| compound | space group | theory | a [Å] | ρ [g/cm3] | mean nearest-neighbor separation [Å] | mean Ti–neighbor distance (8 nearest neighbors) [Å] |
|---|---|---|---|---|---|---|
| MgTiIrGa | F-43m | DFT-HSE06 | 6.190 | 9.357 | 2.680 | 2.680 |